Calculated properties

At the r2SCAN0 level, GdMg11Si12O36 (Pmm2) shows a density ρ of 4.51 g/cm3 and an E_compound − E_competing phases of 310 meV per atom.
At the r2SCAN meta-GGA level, LaSc(BO3)2 (P21) shows a total magnetic moment per atom of 0.00 Bohr magnetons per atom.
At the r2SCAN meta-GGA level, Sr2CuVO6 (Fm-3m) shows a shear modulus μ of 96 GPa and a Young's modulus of 242 GPa.
At the r2SCAN meta-GGA level, Ga5GeBiAs3(100) (Cm) shows a r2SCAN-calculated energy of nondissociative adsorption of H2O of -0.69 eV.
According to r2SCAN meta-GGA, KBa3SiS3 (I-43m) has an enthalpy of formation of -1.78 eV/atom.
According to r2SCAN meta-GGA, CaSc2O4 (Fd-3m) has a mean linear thermal expansion coefficient at 300 K within the full quasi-harmonic approximation (r2SCAN) of 7.4 ppm/°C and a degree of cancellation of the positive thermal expansivity contribution by negative-γ phonon modes at T = 300 K (r2SCAN meta-GGA) of 4 %.
According to HSE06, as a correction to r2SCAN+rVV10, LaBiOSe2(001) (P4/nmm) has an ionisation energy calculated with HSE06 of 5.79 eV and an EA (HSE06, most stable surface) of 4.77 eV.
According to r2SCAN meta-GGA, LiMg4RhF12 (I41md) has a compression modulus of 89 GPa.
According to r2SCAN meta-GGA, Zr3Ta8C7 (P-3m1) has a total magnetic moment per atom of 0.00 Bohr magnetons per atom.
At the r2SCAN meta-GGA level, Mg5O4F2 (P-3m1) shows an average volume per atom of 9.9 Å³/atom.
According to r2SCAN meta-GGA, Ba4Ca8H21F3 (P321) has an enthalpy of formation of -1.05 eV/atom.
At the the study of doping limits (r2SCAN, against HSE06's band edges) level, Sn3GeO8 (P2/m) shows an E_pin(p-type) − E_VBM of 1.11 eV and an n-type Fermi-level limit below E_C of -2.05 eV.